First-principles data

When one impact of a neutral 50 eV Ar atom on Si(100)-2×1 fully covered by Br-Si-Si-Br dimers (vertical incidence, aimed 0.1 Å from the highest Si, line passing 0.77 Å from an Br at z = +2.1 Å and 0.10 Å from an Si at z = 0 (z up from the top), slab 0 K, depth below the host's top atom, negative above) is calculated with r2SCAN molecular dynamics (remark: one trajectory, not a mean), the distance between the projectile and the closest atom at time 24.8 fs is 1.73 Å, the distance between the projectile and the closest atom at time 31.5 fs is 2.17 Å, the distance between the projectile and the closest atom at time 56.5 fs is 2.63 Å, the distance between the projectile and the closest atom at time 83.8 fs is 2.71 Å, the distance between the projectile and the closest atom at time 118.8 fs is 2.78 Å and the distance between the projectile and the closest atom at time 148.8 fs is 4.06 Å. When one impact of a neutral 25 eV Ne atom on fluorinated monoclinic HfO2(-111), with 18.3 F per nm² (incident along the normal, on a line that passes 1.14 Å from F 1.0 Å above the top and 1.30 Å from Hf 0.5 Å below the top, slab at 0 K, depths below the host's highest atom, negative above it) is calculated with r2SCAN molecular dynamics (remark: one trajectory, not a mean), the distance between the projectile and the closest atom at time 31.8 fs is 1.84 Å, the distance between the projectile and the closest atom at time 65.4 fs is 1.87 Å, the distance between the projectile and the closest atom at time 107.3 fs is 2.14 Å, the distance between the projectile and the closest atom at time 149 fs is 2.03 Å and the distance between the projectile and the closest atom at time 223.6 fs is 2.13 Å.